First-principles data

* BiFeO (space group P2/c): r2SCAN+rVV10 electronic density of states at the Fermi level N(E_F) 0.27 per eV per atom
* Ba3Ir (space group Cmmm): r2SCAN+rVV10 electronic density of states at the Fermi level N(E_F) 0.63 per eV per atom
* Sc3RhN (space group Cmcm): r2SCAN electronic density of states at the Fermi level N(E_F) 0.40 per eV per atom
* Sc2N (space group R-3m): r2SCAN electronic density of states at the Fermi level N(E_F) 0.54 per eV per atom